Compound  System  Functional  Remark  Energy of the molecule beside the bond before it reacts (relative to the free gas and the empty glass) [eV]
amorphous-phase Si$_{2}$N$_{2}$O  reaction Si-O + NH3 → Si-NH2 + H-O of one molecule with one Si-O bond, scission of one 1.63 Å bond chosen for its low-lying transition state, with 3 O and 1 N around the attacked silicon and 2 Si subtending 120° at the leaving oxygen  PBE0-D3(BJ) on r2SCAN+rVV10 geometries  not checked against measurements; a learned potential made the glass  -1.04
amorphous Si4O5N2  reaction Si-N + H2O → Si-OH + H-N of one molecule with one Si-N bond, at one 1.73 Å bond picked as typical, with the attacked Si bonded to 2 O and 2 N, and the leaving N to 3 Si at angles of 107° and 129° to the bond  PBE0-D3(BJ) on r2SCAN+rVV10 geometries  not checked against measurements; a learned potential made the glass; other bonds change too  -0.57
borophosphosilicate glass with a 3:2:14 molar ratio of boron to phosphorus to silicon (model composition Si$_{28}$B$_{6}$P$_{4}$O$_{75}$)  reaction Si-O + H2O → Si-OH + H-O of one molecule with one Si-O bond, a single typical 1.61 Å bond between the attacked Si (bound to 4 O) and the leaving O (bound to 2 Si, bond angle 144°)  PBE0-D3(BJ) on r2SCAN+rVV10 geometries  not checked against measurements; the glass is a bond-switching model; other bonds change too  -0.75
organosilicate glass (SiCOH) with CH2 as a quarter of its bridges (modelled as Si32C16O48H32)  reaction Si-O + HCl → Si-Cl + H-O of one molecule with one Si-O bond, at one 1.62 Å bond picked as typical, with the attacked Si bonded to 4 O, and the leaving O to 2 Si at an angle of 144° to the bond  r2SCAN on r2SCAN+rVV10 geometries  not checked against measurements; the glass is a bond-switching model  -0.10